compound; symmetry; system; theory; remark; Sr 3d core-level shift with respect to Sr_Hf in the -2 charge state [eV]; initial-state component of the Sr 3d XPS chemical shift, referenced to strontium substituting for hafnium in the -2 charge state [eV]; final-state relaxation contribution to the Sr 3d BE shift (reference: Sr on the Hf sublattice at charge -2) [eV]
monoclinic HfO2; P21/c; Sr on Hf's site next to interstitial Cu, charge +1, atom: Sr with 7 O at 2.27 to 2.49 Å, part of the defect; r2SCAN ΔSCF; such values missed their lab check, which had only other elements; 0.77; 0.76; 0.01